Calculated properties

kesterite Ag₂ZnSiS₄, ε = +1.6% along [110], all other strain components zero / r²SCAN (remark: without LO-TO splitting) / highest zone-center phonon 489 cm-1